A surface Hf atom (bonded to 4 O and 2 F, and to C of the adsorbate; 1.0 Å below the adsorbate-free surface's top heavy atom) beside intact adsorbed Ru(EtCp)2 on fluorinated monoclinic HfO2(001), with 7.6 bridging F per nm² (coverage 0.95 per nm²) was studied in r²SCAN on r²SCAN+rVV10 geometries (remark: one of several forms of this termination; the surface is metastable, as it has a lower form; less sure, as electrons probably drifted into a level that the hole pulls down), where its Bader charge of Hf (with the core hole, counting its charge) equals 2.74 e.